Calculated properties

- VZr (Pm-3m), neutral Zr-on-V antisite, 32-atom cell, Zr-rich: DFT-PBEsol E_form 0.59 eV
- HfZrTi2O8 (P2), niobium-on-titanium substitution (site 2 of 2), on 1 of 4 sublattice sites: revPBE (remark: doubtful: it includes the strain energy of another functional's geometry) substitution energy 2.01 eV
- Ta2V (I4/mmm), (110) surface, slab thickness = 4.5 Å: DFT-PBEsol surface energy 2.61 J/m^2
- InSb3Se4S2, 2D form: DFT-PBE (remark: doubtful) VBM depth below vacuum 5.21 eV
- Sn2S3Te (P3m1), bismuth-on-tellurium substitution, on 1 of 4 sublattice sites: PBE+D3(BJ) density of states within about 0.4 eV of the Fermi energy 0.269 states/eV per atom
- Sb2SeTe2 (Cm): DFT-PBE (remark: doubtful: the gap is so narrow that the bands may be inverted) electron effective mass 0.38 m₀
- IrNiSi2 (Pmn21): DFT-PBE density of states within about 0.2 eV of the Fermi energy 0.180 states/eV per atom
- CdZn3O4 (P3m1), neutral cadmium on the zinc site (site 2 of 3), 32-atom supercell, referenced to the pure elements: DFT-PBE (remark: doubtful: it includes the strain energy of another functional's geometry) E_form 1.37 eV
- HfTi2GeO8 (Pmmm), neutral O vacancy (next to 2 Ge and 1 Ti), 36-atom cell, from the pure elements: DFT-PBEsol E_form 4.13 eV
- Hf2Ta2NbC5 (Cm), zirconium-on-tantalum substitution (site 2 of 2), on 1 of 6 sublattice sites: DFT-r2SCAN density of states within about 0.4 eV of the Fermi energy 0.251 states/eV per atom
- willemite-II Si3N4 (I-43d), Ge substituting for Si, 1 in 12: HSE06@PBE calculated widest DOS gap near the Fermi level EF 5.292 eV, calculated gap between the highest occupied and lowest unoccupied levels 5.292 eV [expt.: undoped Si3N4 (amorphous): band gap 5.0 eV (approximate value)]
- GaAlB2N4 (P3m1), (11-20) surface, slab thickness = 4.3 Å: PBE0@PBE VBM depth below vacuum 6.22 eV
- Cs3As5O9 (P31m), neutral vacancy on the arsenic sublattice (site 2 of 2), 34 atoms per supercell: DFT-PBE average nearest-neighbor outward relaxation at the defect site -0.104 Å, max. displacement of host atoms 1.163 Å
- vanadium aluminium carbide MAX phase (P6_3/mmc), (11-20) surface, slab thickness = 5.8 Å: DFT-PBEsol surface energy 3.12 J/m^2
- CdZnSeTe (P3m1), (11-20) surface, 4.4 Å film: DFT-PBE VBM depth below vacuum 5.78 eV
- Cd5S3SeTe (R3m), (11-20) surface, slab thickness = 4.2 Å: DFT-r2SCAN VBM depth below vacuum 6.01 eV
- GeSc2SeTe3 (Imm2), (100) surface, slab thickness = 8.7 Å: DFT-PBE VBM depth below vacuum 4.67 eV
- Al5Cu4Ni (C2/m): DFT-PBE formation energy -0.30 eV per atom
- HfZrS4 (C2/m), 2D form, 1 monolayer: HSE06@PBE calculated E_gap 2.15 eV
- Zn2SeTe (R3m), neutral vacancy on the tellurium sublattice, biaxial ε∥ = +0.5% in (0001) ({111} in cubic indices), 28 atoms/cell: DFT-PBEsol average nearest-neighbor outward relaxation at the defect site -0.392 Å, max. displacement of host atoms 0.756 Å
- IrPtSi2 (P2_1/m): DFT-PBE formation energy -0.69 eV per atom
- β-trigermanium tetranitride (P6_3/m), (0001) surface, slab thickness = 7.8 Å: HSE06@PBE calculated direct band gap 1.853 eV
- GaAl3PAs3 (Pm): r2SCAN+rVV10 (remark: doubtful: it includes the strain energy of another functional's geometry) formation energy -0.58 eV per atom
- NiAs-type chromium monoselenide, (10-10) surface, slab thickness = 13.1 Å: BLYP (remark: not the ground state) electron work function 4.24 eV